Simulation summary

formula & symmetry & system & method & remark & substitution energy [eV] \\
\hline
Cd7 Se5 Te3 Zn1 & #6 & substitutional Cl on the Se site (site 2 of 5), 1 in 10 & LDA & doubtful: it includes the strain energy of another functional's geometry & 0.26 \\
Au2 Sn1 Sr1 Zn1 & #119 & substitutional Cu on the Zn site, 1 in 5 & vdW-DF2 & doubtful: it includes the strain energy of another functional's geometry & 0.15 \\
pyrite-type GeN$_{2}$ & - & substitutional As on the N site, 1 in 16 & PBEsol & - & 4.41 \\
CoAu2In2 & P3m1 & Ga substituting for Au (11-fold site), 1 in 12 & SOGGA & doubtful: it includes the strain energy of another functional's geometry & 0.47 \\
Ag2 Al5 Ni1 & #160 & substitutional Au on the Ag site (next to 6 Ag and 6 Al), 1 in 8 & HSE06 & - & -0.53 \\
tetragonal lanthanum vanadate & - & substitutional Ga on the vanadium site, 1 in 6 & r2SCAN & - & 8.16 \\
H1 K3 O1 S4 W1 & #31 & substitutional P on the S site (site 2 of 3), 1 in 16 & PBEsol & - & 2.90 \\
Ca2 In8 Sn1 & #65 & substitutional Sc on the Ca site, 1 in 6 & LDA & doubtful: it includes the strain energy of another functional's geometry & 0.21 \\